reaction H2* + I* → HI* + H* on Al-terminated D023-ZrAl3(110); optB88-vdW//rev-vdW-DF2 (remark: not checked against measurements); ΔE$_r$ (each adsorbed species calculated separately): 1.41 eV